Simulation summary

Within GAM, BaNiSn2 [R-3m] is found to have a formation energy per atom of -0.25 eV/atom. Sn$_2$Hg$_3$Cs$_2$S$_8$ [P$\bar{1}$, triclinic] was studied in hybrid DFT (HSE06), where its minimum optical phonon frequency ω$_{min}$ at the Γ point (imaginary modes negative) equals 23.55 cm⁻¹. Ga$_2$InZr [I$\bar{4}$m2, tetragonal] was studied in rev-vdW-DF2, where its DOS within ~0.2 eV of E$_F$ equals 0.287 states/eV per atom and its ⟨v$_F$⟩ equals 7.446 10⁵ m/s. Within hybrid DFT (HSE06), Ti$_2$N [P$\bar{3}$m1, trigonal] (remark: without LO-TO splitting) is found to have an ω$_{max}$(Γ) of 585 cm⁻¹.